First-principles data

| crystal | symmetry | system | method | remark | result |
|---|---|---|---|---|---|
| bare rutile SnO2(110) | - | ordered monolayer of the amine C8H19N (R-NH2 → RNH2*, R = octyl), 4.66 molecules per nm², 2 per cell | rev-vdW-DF2 | this kind of calculation missed its lab check; sensitive to the slab's thickness; not every molecule is bonded to the surface | z_max(molecules) − z_max(uncoated surface), excluding H atoms 9.9 Å |
| BN | F-43m | Cu on B's site, net spin 1 μB at charge -1 and 0 μB at charge -2 | DD-r2SCAN | - | generalised configuration coordinate offset ΔQ between the -1 and -2 charge states 0.45 amu^½ Å; max. atomic displacement, -1/-2 0.06 Å |
| reaction Ti(CH3)2Cp2* → Ti(CH2)(CH3)Cp2* + H* on Si-terminated C54-TiSi2(111) precovered with 8.8 Cl per nm² | - | slab cell with a surface area of 1.82 nm² | harmonic transition-state theory on r2SCAN+rVV10//rev-vdW-DF2 | the same calculation in rev-vdW-DF2 missed its lab check on clean surfaces' barriers; the barrier may be far too high, as the path may not begin at the reactant's lowest pose; the surface itself rearranges; counts from the reactant's rearranged layer; the top may be too high, as its layer is in a higher form than the reactant's; may include a further rebuilding of the surface; only an estimate, as no saddle converged; may be too fast, as any rise to the separated fragments isn't counted | log10 of the reactive sticking probability at 300 °C, assuming no blocking by the layer -25.1 |
| amorphous In-Ga-Zn-O (In:Ga:Zn = 1:4:1) | - | O atom (of a hydroxyl; neighbours Ga at 1.85 Å (which has 5 O), Zn at 1.94 Å (4 O); H at 0.989 Å; 0.99 Å from the defect) at an O vacancy holding two H (charge +2; as one H on metal and a hydroxyl; the missing O was bonded to 3 Ga and 1 Zn; nearest metals Ga at 1.8 Å, Ga at 2.0 Å, Ga at 2.4 Å, Zn at 2.7 Å and Ga at 3.5 Å) | HSE06 on r2SCAN geometries | such values missed their lab check; a learned potential made the glass; the sign means little, as η is near 1 | oxygen-17 quadrupolar coupling C_Q 6.08 MHz; electric field gradient asymmetry parameter 0.91 |
| non-crystalline SiOₓ of composition x = 1.5 (Si₄₄O₆₆ cell) | - | reaction Si-O + H2 → Si-H + H-O of one molecule with one Si-O bond, one Si–O–Si linkage of 147° picked for low TS energy, reacting bond 1.66 Å, with 2 O and 2 Si on the attacked Si and 2 Si on the leaving O | transition-state theory on r2SCAN+rVV10 | not checked against measurements; the glass is a bond-switching model; no tunnelling or back reaction | log10 of the frequency factor in s⁻¹ at 25 °C, zero-point term included 10.5; intrinsic rate constant at 400 °C with the molecule in place at the bond (log10 of the value in s⁻¹) -4.3; log₁₀ k_eff (effective rate per bond in s⁻¹, equilibrium with 1 bar gas, 400 °C) -7.2; log10 of the frequency factor in s⁻¹ at 400 °C, zero-point term included 10.3; intrinsic rate constant at 900 °C with the molecule in place at the bond (log10 of the value in s⁻¹) 1.7; log₁₀ k_eff (effective rate per bond in s⁻¹, equilibrium with 1 bar gas, 900 °C) -1.3 |
| GaAs (gallium arsenide) | F4̄3m | periodically ordered alloy containing 1 Mn_Ga per 8 Ga lattice sites, charge-neutral Ga₇MnAs₈ cell with F4̄3m symmetry, under [111] uniaxial tensile stress, remaining stresses zero | DFT-r2SCAN | - | Cauchy stress at 1% tensile strain 1.15 GPa; Cauchy stress at 2.5% tensile strain 2.74 GPa; Cauchy stress at 5% tensile strain 5.30 GPa; Cauchy stress at 7.5% tensile strain 7.67 GPa; Cauchy stress at 10% tensile strain 9.81 GPa; Cauchy stress at 12.5% tensile strain 11.5 GPa |
| amorphous In-Ga-Zn-O (In:Ga:Zn = 2:1:3) | - | O atom (bonded to 1 In, 1 Ga and 2 Zn; 2.77 Å from the defect) at interstitial H (charge -1; as H on metal; nearest metals In at 1.9 Å, In at 2.5 Å, In at 2.5 Å, Zn at 2.5 Å and Ga at 2.7 Å) | DFT-r2SCAN | not checked against measurements; a learned potential made the glass; usually not the lowest form at this charge; without the cell's charged background, about 0.2 eV higher per unit of positive charge; with the core hole its sign may differ | O 1s BE shift (initial state only) vs. mean O BE of the defect-free film 0.43 eV; initial-state oxygen 1s core-electron binding energy minus that of the same atom without the defect -0.15 eV |
| a free-standing (101) film of 6 cation layers cut from tetragonal (P42/nmc) Hf0.5Zr0.5O2 | - | indexed on a 3.6 × 3.6 × 5.2 Å cell, Hf and Zr in alternate planes, bare, doped with 2 Sm for Hf and 1 O vacancy per 45 Å² cell, dopants in the outermost cation layer | r2SCAN+rVV10 | not checked against measurements; the doped film is only metastable | solution energy of Sm taking up bixbyite Sm₂O₃ and giving off monoclinic HfO₂ -1.052 eV per Sm; dopant-induced shift in the vacuum-level step ΔE_vac (dopant side minus far side) -0.20 eV |
| reaction CH₂CH₂CO* + O* → CHCH₂CO* + OH* on the Ir(100) surface | - | - | r2SCAN+rVV10//rev-vdW-DF2 | not checked against measurements | energy of reaction with all species adsorbed separately -0.31 eV |
| amorphous In2O3 | - | O atom (bonded to 4 In; 3.42 Å from the defect) at an O vacancy with one H 3.8 Å away (charge -1; as H on metal; the missing O was bonded to 3 In; the metals nearest to the vacant site are In at 1.8 Å, In at 1.9 Å, In at 2.2 Å, In at 3.5 Å and In at 3.5 Å) | LAK on r2SCAN geometries | such values missed their lab check; a learned potential made the glass; it may ionize in a larger cell; metals trap two of the electrons, and in HSE06 such forms are almost never as stable as charge +1 | oxygen-17 quadrupolar coupling C_Q 1.38 MHz |
| amorphous SiO2 on monolayer MoS2 | - | S atom (bonded to 3 Mo at 2.38 to 2.40 Å; 2.2 Å from the defect's centre; 1.6 Å into the monolayer MoS2 from the interface) at an S vacancy with added 2 F (charge 0; 0.8 Å into the monolayer MoS2 from the interface) in a stack | PBEsol ΔSCF on HSE06+D3(BJ) geometries | atoms' shifts narrowly missed their lab check; one small model of the interface | S 2p core-level shift (CLS) referenced to the same atom in the defect-free cell 0.07 eV; initial-state term of ΔE_B(S 2p) relative to the same atom in the defect-free model 0.13 eV; final-state term of ΔE_B(S 2p) relative to the same atom in the defect-free model -0.06 eV |
| SrF2(111) | - | reaction Sr(CO)2* + 2 F* → Sr vacancy + SrF2(CO)2(g) at a top Sr atom (originally bonded to 7 F), 1.29 nm² cell | ωB97M-V//r2SCAN+rVV10 | not checked against measurements; a state may be metastable | etch product desorption energy 4.77 eV |
| hydroxylated (001) face of monoclinic-phase ZrO₂ with bridge-bonded OH at an areal density of 7.5 nm⁻² | - | band of the bend of OH bonded to two Zr (the 2nd highest in wavenumber of 3 such; 3 modes per cell) at the reacting site before the step O-H* + MoO2Cl2 → O-MoO2Cl* + HCl, 1.1 nm² per periodic cell | rev-vdW-DF2 | such values missed their lab check in r2SCAN+rVV10 | harmonic band position averaged over modes with intensities as weights 674 cm-1 |
| GaSb (gallium antimonide) | F4̄3m | uniaxial deformation normal to the (111) planes, Poisson effect suppressed | DFT-r2SCAN | - | volume change at 1.2% tensile strain 1.2 %; volume change at 3% tensile strain 3.0 %; volume change at 6% tensile strain 6.0 %; volume change at 9% tensile strain 9.0 %; volume change at 12% tensile strain 12.0 %; volume change at 15% tensile strain 15.0 % |
| amorphous In-Ga-Zn oxide (In:Ga:Zn = 3:1:1) | - | H atom (neighbours Zn at 1.73 Å (which has 3 O), In at 1.98 Å (5 O); nearest O at 2.72 and 2.83 Å) at an O vacancy holding one H (charge 0; as H on metal; the missing O was bonded to 2 In and 2 Zn; nearest metals Zn at 1.9 Å, In at 2.3 Å, In at 2.3 Å, Zn at 2.5 Å and Zn at 3.1 Å) | LAK on r2SCAN geometries | a learned potential made the glass; it may ionize in a larger cell; this form is never the stable one in HSE06 | s contribution to the local spin moment in the PAW sphere 0.020 electrons |
| self-trapped holes (a peroxide at charge +2) in amorphous Ga-Zn oxide (Ga:Zn = 1:1) | - | on atoms within a few Å of an O site at the top of the valence band, originally bonded to Ga at 1.99 Å, Zn at 2.00 Å, Zn at 2.04 Å, Ga at 2.05 Å | HISS | a learned potential made the glass; not checked against measurements, and a related check on crystals missed; one site in one model | trap depth E_c − E_t (2+/0) 2.57 eV; trap level E_t − E_v (2+/0) 1.19 eV |
| Si(100)-(2×1):F with one F per dimer atom | - | etch step (*Si)2CF2 → the surface without it + CF2(g) (CF2 leaving; once the site has reacted with 1 F2; C in place of the reacting Si atom), A_cell = 1.18 nm² | HSE06-D3(BJ)//r2SCAN+rVV10 with a ωB97M-V cluster correction | r2SCAN+rVV10 missed its lab check on desorption | energy of reaction to form the isolated products 3.45 eV |
| acetylacetone (enol) adsorbed on 4H-SiC(000-1), with one H on each top C atom | - | undissociated, 1.02 molecules/nm² | r2SCAN+rVV10 | - | shortest non-bonded adsorbate H to surface H distance 2.26 Å |
| amorphous Zr2Al2O7 | - | one Ar atom | r2SCAN+rVV10 | not checked against measurements; a learned potential made the glass; in some cells a lower path may be missing, or one of the path's saddles is unconfirmed, so the barrier may be too low | median permeation barrier over 5 cells (highest point on the lowest-barrier path through the glass, relative to the free gas) 5.54 eV; permeation barrier including zero-point energy, from the gas phase to the top of the easiest path through the glass (median over 5 cells) 5.58 eV; median migration energy E_m of 5 model cells (deepest site to the peak of the lowest-barrier path across the glass) 4.17 eV; diffusion barrier including zero-point energy, from the lowest-energy site to the top of the easiest path through the glass (median over 5 cells) 4.17 eV |
| α-cristobalite SiO2(101) with 4.9 single silanols per nm² | - | band of the Si-O stretch of OH bonded to Hf and Si (one mode per cell) at the reacting site after the step O-HfBr3* + H2O → O-HfBr2(OH)* + HBr (earlier: HfBr4 binds at O-H and loses Br as HBr), 1.6 nm² cell | rev-vdW-DF2 | such values missed their lab check in r2SCAN+rVV10; the product may have lower forms | harmonic normal-mode frequency 844 cm-1 |
| product complex for the gas-phase ligand-exchange reaction WOF₄ + GeH₄ → WH(O)F₃ + GeH₃F | - | singlet state | PBE0-D3(BJ)//ωB97X-D3(BJ) | not checked against measurements | 298 K enthalpy referenced to the isolated reactants 39.4 kJ mol⁻¹ |
| α-quartz germanium dioxide | - | point defect Br_O | DFT-HSE06 | the host's gap may be too narrow; this method missed its lab check | trap level E_t − E_v (+/-) 4.80 eV; trap depth E_c − E_t (+/-) 0.79 eV |
| Mn substituting for Ni at the coincidence interface of NiAl(110) with Ta-terminated WC-type TaN(0001) | - | one solute atom per 1.51 nm², matched at 13:20 surface cells, rotated by 16.1°, TaN strained by 1.5% and -0.6% | RPBE | not checked against measurements; an idealized interface, with no sites tried inside the TaN | segregation energy at the most stable site, relative to a substitutional site in bulk NiAl (negative = favorable segregation) -0.53 eV |
| am-InGaZnO₄ with a surface OH concentration of 6.9 per nm² | - | F atom (in a molecule with no bond to the surface; bonded to Cl; accepting an H bond from O; one of 2 alike) of intact adsorbed ClF3, adsorbed at an areal density of 0.86/nm² | HSE06 ΔSCF on r2SCAN+rVV10 geometries | its lab check passed, but had no case like this; one small patch, and a learned potential made the glass; the surface is metastable, as it has a lower form; at best metastable, as a reacted form is lower; less sure, as electrons probably drifted into a level that the hole pulls down; a charge-transfer final state, so the main line may lie higher | F 1s BE (vs. E_vac of the adsorbate-free surface, one-point calibration to experiment) 690.56 eV |